When C substituting for Si at the Σ5 (210)[001] symmetric tilt grain boundary in fluorite NiSi2 (one solute atom per 1.30 nm²) is calculated with r²SCAN (remark: not checked against measurements; the solute relaxes over 1 Å off that site), the segregation energy from its most stable form, off the lattice sites beside an empty Si site, in bulk NiSi2 (negative if bound) (most stable site) is -2.31 eV.